DFT results

formula  space group  method  result
Rb2ZnU3S8  R3m  r2SCAN+rVV10  μ_U 1.89 Bohr magnetons
Ag6NbF12  R-3  r²SCAN  μ_Ag 0.11 Bohr magnetons
Cu6CoGeS8  F-43m  r²SCAN  μ_Cu -0.05 Bohr magnetons; μ_Co 1.94 Bohr magnetons
Rb4Ce3CrS8  R-3m  r2SCAN+rVV10  μ_Ce 0.92 Bohr magnetons; μ_Cr 3.16 Bohr magnetons